| formula | case | method | remark | thermochemical threshold energy at 0 K [eV] |
|---|---|---|---|---|
| gas-phase EI fragmentation pathway SiH(SH) + e⁻ → [SiH]⁺ + SH + 2e⁻ | - | ωB97M-V//ωB97X-D3(BJ) | not checked against measurements | 11.60 |
| gas-phase dissociative electron attachment e⁻ + SiCl(OMe)3 → Si(OMe)3 + Cl⁻ | - | r²SCAN-D4//ωB97X-D3(BJ) | not checked against measurements | 1.46 |
| dissociative (e,2e) reaction of gas-phase C<sub>2</sub>F<sub>5</sub>I leading to neutral CF<sub>2</sub>ICF<sub>2</sub> and the F⁺ ion | parent molecule: pentafluoroiodoethane | ωB97M-V//ωB97X-D3(BJ) | - | 22.69 |
| gas-phase dissociative ionization e⁻ + ZnEt(NH2) → ZnEt + NH2⁺ + 2 e⁻ | - | r²SCAN-D4//ωB97X-D3(BJ) | not checked against measurements | 14.46 |
| gas-phase dissociative ionization e⁻ + CuCl(py) → CuCl + pyridine⁺ + 2 e⁻ | py: pyridine | B2GP-PLYP-D3(BJ)//ωB97X-D3(BJ) | not checked against measurements | 11.19 |
| gas-phase dissociative electron attachment e⁻ + WO2(NEtMe)2 → WO2(NEtMe) + NEtMe⁻ | - | PBE0-D3(BJ)//ωB97X-D3(BJ) | not checked against measurements | 3.29 |
| dissociative electron ionisation of an isolated RuCl3 molecule giving neutral RuCl2, Cl⁺ and 2 outgoing electrons | - | B2GP-PLYP-D3(BJ)//ωB97X-D3(BJ) | not checked against measurements | 15.31 |
| the gas-phase ion-pair formation e⁻ + MeSO3H → CH2SO2OH⁺ (as loosely held pieces) + H⁻ + e⁻ | parent molecule: methanesulfonic acid | ωB97M-V//ωB97X-D3(BJ) | not checked against measurements; DFT may falsely share the charge between the ion's pieces | 10.36 |
| dissociative (e,2e) reaction of gas-phase BOI leading to neutral BI and the O⁺ ion | - | ωB97M-V//ωB97X-D3(BJ) | not checked against measurements; unsure, as CCSD(T) disagrees | 22.32 |
| gas-phase dissociative ionization e⁻ + SiMe(SiH3) → Si(SiH3)⁺ + CH3 + 2 e⁻ | - | CCSD(T)//ωB97X-D3(BJ) | not checked against measurements | 10.67 |
| gas-phase dissociative electron attachment e⁻ + AsMe → As⁻ + CH3 | - | CCSD(T)//ωB97X-D3(BJ) | not checked against measurements | 1.54 |
| gas-phase ion-pair formation e⁻ + Ta(NMe2)2 → Ta(NMe2)⁺ + NMe2⁻ + e⁻ | - | ωB97M-V//ωB97X-D3(BJ) | not checked against measurements; a ground state's spin is unsure | 10.07 |
| gas-phase dissociative electron attachment e⁻ + SiMe3(tBu) → SiMe3⁻ + tBu | - | ωB97M-V//ωB97X-D3(BJ) | not checked against measurements | 2.68 |
| gas-phase dissociative electron attachment e⁻ + Ru(tBu-dad) → Ru + tBu-dad⁻ | tBu-dad: 1,4-di-tert-butyl-1,4-diazabutadiene | ωB97M-V//ωB97X-D3(BJ) | not checked against measurements; a ground state's spin is unsure; an atom's spin-orbit lowering may be too small | 2.13 |
| the gas-phase dissociative electron attachment e⁻ + AsH(vinyl) → As(vinyl) + H⁻ | - | CCSD(T)//ωB97X-D3(BJ) | not checked against measurements | 2.17 |
| the gas-phase dissociative electron attachment e⁻ + BH2(vinyl) → BH(vinyl)⁻ (rearranged) + H | - | B2GP-PLYP-D3(BJ)//ωB97X-D3(BJ) | not checked against measurements | 2.16 |
| gas-phase dissociative ionization e⁻ + AlMe2(NSi2H6) → AlMe2 + NSi2H6⁺ (rearranged) + 2 e⁻ | - | B2GP-PLYP-D3(BJ)//ωB97X-D3(BJ) | not checked against measurements | 10.72 |
| gas-phase EI fragmentation BFI + e⁻ → [BF]⁺ + I + 2e⁻ | - | ωB97M-V//ωB97X-D3(BJ) | not checked against measurements | 12.17 |
| gas-phase ion-pair formation e⁻ + Hf(OiPr)2 → Hf(OiPr)⁺ + OiPr⁻ + e⁻ | - | ωB97M-V//ωB97X-D3(BJ) | not checked against measurements | 9.44 |
| gas-phase dissociative electron attachment e⁻ + Ir(acac)3 → Ir(acac)2⁻ + acac | acac: acetylacetonato | r²SCAN-D4//ωB97X-D3(BJ) | not checked against measurements | 2.26 |
| gas-phase dissociative ionization e⁻ + LiMe → Li⁺ + CH3 + 2 e⁻ | - | CCSD(T)//ωB97X-D3(BJ) | not checked against measurements | 7.41 |
| gas-phase dissociative ionization e⁻ + MoCp(allyl)(CO) → MoCp(allyl)⁺ + CO + 2 e⁻ | - | PBE0-D3(BJ)//ωB97X-D3(BJ) | not checked against measurements; a ground state's spin is unsure | 7.98 |
| gas-phase dissociative electron attachment e⁻ + Se(SiMe3)2 → Se(SiMe3) + SiMe3⁻ | - | PBE0-D3(BJ)//ωB97X-D3(BJ) | not checked against measurements | 2.78 |
| dissociative attachment reaction e⁻ + Ga(O<sub>2</sub>CH)<sub>3</sub>(g) → Ga(O<sub>2</sub>CH)<sub>2</sub>⁻(g, rearranged) + O<sub>2</sub>CH(g) | - | PBE0-D3(BJ)//ωB97X-D3(BJ) | not checked against measurements | 1.78 |
| the gas-phase dissociative electron attachment e⁻ + Hdmap → (CH3)2NCH2CHCH3 + OH⁻ | parent molecule: 1-dimethylamino-2-propanol | CCSD(T)//ωB97X-D3(BJ) | not checked against measurements | 2.36 |
| gas-phase ion-pair formation e⁻ + Si(OH)3(OMe) → Si(OH)2(OMe)⁺ + OH⁻ + e⁻ | - | B2GP-PLYP-D3(BJ)//ωB97X-D3(BJ) | not checked against measurements | 10.50 |
| the gas-phase dissociative electron attachment e⁻ + Ru(OH)3 → Ru(OH)2 + OH⁻ | - | PBE0-D3(BJ)//ωB97X-D3(BJ) | not checked against measurements | 1.39 |
| gas-phase dissociative ionization e⁻ + ZrEtCl2 → ZrCl2 + C2H5⁺ + 2 e⁻ | - | PBE0-D3(BJ)//ωB97X-D3(BJ) | not checked against measurements | 11.10 |
| gas-phase dissociative ionization e⁻ + GaCl2(dmae) → GaCl(dmae)⁺ + Cl + 2 e⁻ | dmae: 2-dimethylaminoethoxo | PBE0-D3(BJ)//ωB97X-D3(BJ) | not checked against measurements | 10.58 |
| gas-phase dissociative electron attachment e⁻ + WCl5(SMe2) → WCl5⁻ + Me2S | - | PBE0-D3(BJ)//ωB97X-D3(BJ) | not checked against measurements | -2.27 |
| gas-phase dissociative electron attachment e⁻ + ZnPh2 → ZnPh + Ph⁻ | - | B2GP-PLYP-D3(BJ)//ωB97X-D3(BJ) | not checked against measurements | 2.54 |
| the gas-phase dissociative ionization e⁻ + TaF4(OH) → TaF3(OH)⁺ + F + 2 e⁻ | - | PBE0-D3(BJ)//ωB97X-D3(BJ) | not checked against measurements | 12.86 |